Simulation summary

Task: estimate the SevenNet-l3i5 (machine-learned potential) result for VNi3N (Pm-3m, no. 221).
Answer: formation energy per atom 0.03 eV atom⁻¹

Task: estimate the PBEsol result for Ni4InGaAl2 (Pmmm, no. 47).
Answer: formation energy per atom -0.46 eV atom⁻¹